DFT results

| crystal | space group | case | lab value | method | remark | result |
|---|---|---|---|---|---|---|
| Cd₂MgSSe₂ | Cm, #8 | - | - | DFT-HSE06 | - | calculated widest gap near the Fermi level 2.189 eV; calculated gap between filled and empty levels 2.189 eV |
| Ti₅Zr₅Ge₆ | Amm2, #38 | neutral antisite Ge on the Ti sublattice (8-fold site), 32-atom supercell | - | DFT-r2SCAN | - | density of states within about 0.4 eV of the Fermi level 0.584 states/eV per atom |
| Cu₂ScMg | P6₃/mmc, #194 | (10-10) facet, slab thickness = 3.8 Å | - | MS-B86bl | - | work function 3.22 eV |
| Nb₅TaAsP₅ | P1, #1 | neutral antisite As on the Ta sublattice, 48-atom supercell, referenced to the pure elements | - | r2SCAN+D3(BJ)-ATM | - | formation energy 4.76 eV |
| ramsdellite TiO₂ | Pnma, #62 | Sb substitutional on Ti, 12.5% Sb substitution | undoped TiO2 (phase not stated): band gap = 3.2 eV | DFT (LDA) | - | calculated widest gap near the Fermi level 2.166 eV; calculated gap between filled and empty levels 0.000 eV |
| moncheite (PtTe₂) | - | - | - | DFT-r2SCAN | - | density of states within about 0.4 eV of the Fermi level 0.371 states/eV per atom |
| GaAl2N2P | P3m1 | C substituting for N (site 1 of 4), 6.25% C | - | DFT-PBEsol | - | density of states within about 0.4 eV of the Fermi level 0.065 states/eV per atom |
| ScK₃Cl₆ | R-3, #148 | neutral antisite Sc on the K sublattice (site 1 of 2), 30-atom supercell | - | WC | - | calculated widest gap near the Fermi level 3.831 eV; calculated gap between filled and empty levels 0.000 eV |
| FePd2S2 | Ibam | - | - | PBEsol+DMFT | - | largest lasting moment of a d shell in the paramagnet 0.407 μB; largest instantaneous moment of a d shell 1.806 μB; mass enhancement of the quasiparticles 1.427 |
| Sc₄CNO₂ | I4/mmm, #139 | - | - | DFT-r2SCAN | - | density of states within about 0.4 eV of the Fermi level 0.189 states/eV per atom |
| In3Te | Pnma | (110) surface, 8.8 Å film | - | DFT-HSE06 | doubtful | density of states within about 0.2 eV of the Fermi level 0.175 states/eV per atom |
| WNiLaNaO₆ | P2₁/m, #11 | Pb substitutional on Na, site fraction 1/4 | - | DFT-HSE06 | - | calculated widest gap near the Fermi level 3.647 eV; calculated gap between filled and empty levels 0.070 eV; net spin moment of the cell 7 μB; largest spin moment on one atom 1.755 μB |
| AuRbSe | Cmcm, #63 | (100) facet, slab thickness = 10.1 Å | - | DFT-HSE06 | - | calculated smallest direct gap 2.502 eV |
| AlHf₂N MAX phase | P6₃/mmc, #194 | (11-20) facet, slab thickness = 7.9 Å | - | PET-OMat-S (machine-learned potential) | - | surface energy 1.92 J/m² |
| Y2RhGa3 | P63/mmc | (10-10) surface, 4.7 Å film | - | DFT-PBEsol | - | work function 3.05 eV |
| c-Zr₃N₄ | - | Re substitutional on Zr, site fraction 1/12 | - | DFT (LDA) | doubtful: the moment doesn't fit the electron count, so bands are partly filled on this k-mesh | net spin moment of the cell 0.852 μB; largest spin moment on one atom 0.246 μB |
| MoYO₃ | Pnma, #62 | (100) facet, slab thickness = 8.8 Å | - | DFT-HSE06 | not the ground state | magnetic moment 0.60 μB per atom |
| FeTi₂ | I4/mmm, #139 | - | - | r2SCAN+SOC | - | density of states within about 0.2 eV of the Fermi level 1.063 states/eV per atom |
| Ga₂ZnPt₂ | P-3m1, #164 | - | - | DFT-PBEsol | - | bulk modulus 157 GPa |
| Ni₂RhTe₆ | P-31m, #162 | (11-20) facet, slab thickness = 6.7 Å | - | DFT-r2SCAN | - | work function 5.05 eV |
| MgTi2C | R3m | N substituting for C, 1 in 7 | - | DFT (LDA) | - | density of states within about 0.4 eV of the Fermi level 0.724 states/eV per atom |
| BiYSe | P4/nmm, #129 | - | - | DFT-HSE06 | doubtful | calculated band gap 0.35 eV |
| Zn₅S₂SeTe₂ | I-4m2, #119 | - | - | DFT-HSE06 | - | volume 24.0 Å³ per atom |
| Ni₄SrO₈ | R-3m, #166 | Ge substitutional on O (site 2 of 2), site fraction 1/16 | - | vdW-DF2 | doubtful: the moment doesn't fit the electron count, so bands are partly filled on this k-mesh | net spin moment of the cell 3.45 μB; largest spin moment on one atom 0.880 μB |